DFT results

Crystal, Space group, Method, ΔE_hull [meV atom⁻¹], ρ [g cm⁻³]
Mn6O7F5, P1, r²SCAN+U, 51, 4.67